Calculated properties

With r²SCAN+rVV10, we obtain for an Al atom (in C4H10AlO4; bonded to 2 O, and to 3 O of the surface) of the adsorbed product of the step O-AlMe(OiPr)* + O3 → O-Al(OiPr)(OOOMe)* (earlier: AlMe2(OiPr) monomer binds at O-H and loses Me as CH4) on surface-hydroxylated (0001) α-Al2O3 (areal density of bridging OH = 15.3 nm⁻²) (at a coverage of 0.73/nm²) (remark: the product may have lower forms) a shortest Al–O bond length of 1.78 Å, a d_max(Al–O) of 1.81 Å, a smallest r(Al–O) to a substrate atom of 1.77 Å, a max. Al-O bond length (adsorbate-substrate) of 2.06 Å and a vertical distance above the highest heavy atom of the adsorbate-free surface of 1.2 Å.